First-principles data

r²SCAN+rVV10 run on Ag2InGaTe4 (space group I-42m), (102) surface, ending in Ag2InGaTe4 over Ag2InGaTe4, from the bulk band edges finished: conduction band minimum below the vacuum level = 4.8 eV
hybrid DFT (HSE06) run on (111) monoclinic Na3InP2O8 surface (space group C2/m), half a layer of Na termination above O, from the bulk band edges finished: conduction band minimum below the vacuum level = 1.9 eV
DFT (r2SCAN) run on Mg(ClO4)2 (space group P21/c), (010) surface, ending in O over Cl and O, from the bulk band edges finished: conduction band minimum below the vacuum level = 3.4 eV
DFT (r2SCAN) run on CuRhSnS4 (space group Imma), (011) surface, ending in Cu over 4 S, from the bulk band edges finished: conduction band minimum below the vacuum level = 5.4 eV